First-principles data

- Ca and Zr co-doped wurtzite AlN (4.17% and 4.17% of cation sites, respectively), stress-free, one quasi-random Al44Ca2Zr2N48 cell: r2SCAN+rVV10 (remark: this method missed its lab check) ε∞,⊥ 4.43, ε∞ (E ∥ c) 4.63